DFT results

At the rVV10 level, TaPt3Se6Te2 in P3m1, No. 156 shows a density of states within about 0.4 eV of the Fermi level of 0.453 states/eV per atom.
At the r²SCAN level, CoCuAl2 in Fm-3m, No. 225 shows a density of states within about 0.4 eV of the Fermi level of 0.515 states/eV per atom.
At the r²SCAN+D3(BJ)-ATM level, VSn2TaSe8 in P2/m, No. 10 shows a density of states within about 0.4 eV of the Fermi level of 0.405 states/eV per atom, a spin polarisation near the Fermi level of 37.80 % and a largest spin moment on one atom of 1.508 μB.
At the HSE level, a neutral Ba vacancy in BaCu in R-3m (28-atom cell) (remark: doubtful: the average over energy may be far from the value at the Fermi level itself, and can even change the other way) shows a density of states within about 0.4 eV of the Fermi level of 0.629 states/eV per atom.
According to HSE, the F_i⁰ defect in Rb2OsF6 in P-3m1, No. 164 (27 atoms per supercell) has a density of states within about 0.4 eV of the Fermi level of 0.022 states/eV per atom, a spin polarisation near the Fermi level of -100 %, a net spin moment of the cell of 5 μB and a largest spin moment on one atom of 1.210 μB.
According to r²SCAN+SOC, the V_Te⁰ defect (next to 2 Sn and 1 Zr) in ZrSnTe4 in Imma, No. 74 (24 atoms per supercell) has a density of states within about 0.4 eV of the Fermi level of 0.360 states/eV per atom.
According to rev-vdW-DF2, Nb3Ni in Pm-3n has a density of states within about 0.4 eV of the Fermi level of 1.158 states/eV per atom.
At the r²SCAN level, a neutral B interstitial in VCoPt14 in P4/mmm (32-atom cell) shows a density of states within about 0.4 eV of the Fermi level of 0.976 states/eV per atom, a spin polarisation near the Fermi level of 4.44 %, a net spin moment of the cell of 8.56 μB and a largest spin moment on one atom of 2.334 μB.
According to HSE, Pd3Se4 in P-1 has a density of states within about 0.4 eV of the Fermi level of 0.369 states/eV per atom.
According to SOGGA, Y4Hf4Zn7Cd in C2/m, No. 12 (far configuration) has a density of states within about 0.4 eV of the Fermi level of 0.724 states/eV per atom.
At the HSE level, MnFeZnAl in Pmmm, No. 47 shows a density of states within about 0.4 eV of the Fermi level of 0.283 states/eV per atom, a spin polarisation near the Fermi level of -22.39 %, a shear modulus (Hill average) of 60.06 GPa, a Young's modulus (Hill average) of 149.3 GPa, a largest spin moment on one atom of 4.041 μB and a Poisson's ratio (Hill average) of 0.243.
At the r²SCAN level, Au8Ag2InGa in C2/m, No. 12 shows a density of states within about 0.4 eV of the Fermi level of 0.279 states/eV per atom and an energy of mixing from Au4AgGa and Au4AgIn in the Cmmm structure of 1.794 meV/atom.